First-principles data

HSE12s predicts that the H_i⁰ defect in Sr6ZnIn (space group C2/m) (32-atom cell) (remark: doubtful: the average over energy may be far from the value at the Fermi level itself, and can even change the other way) has a DOS within ~0.4 eV of EF of 0.757 states/eV per atom.

LDA predicts that La3NPBi (space group P2_1/m) has a DOS within ~0.4 eV of EF of 0.166 states/eV per atom.

PBEsol predicts that the Se_Te defect (next to 3 Ag and 1 Te) in Ag2Te2S (space group P-1) (1 in 12) has a ΔE_sub of 0.0 eV.

r²SCAN predicts that ordered Mg0.375Zn0.625O (space group Pm) has a mean nearest-neighbour (NN) distance of magnesium for a coordination number of 4 of 1.965 Å.